First-principles data

wurtzite AlN, Fe_Al, charge q = -1, electron spin 2, symmetry ≈ Cs by r2SCAN on HSE06 geometries → N↑ − N↓ summed over all Al atoms 0.09 electrons, N↑ − N↓ summed over all Fe atoms 3.52 electrons, N↑ − N↓ summed over all N atoms 0.39 electrons
corundum (Al2O3), Cd_Al, q = 0, S = 1/2, approximately C1 symmetry by DD-PBE0 on HSE06 geometries → N↑ − N↓ summed over all Al atoms -0.02 electrons, N↑ − N↓ summed over all Cd atoms 0.14 electrons, N↑ − N↓ summed over all O atoms 0.88 electrons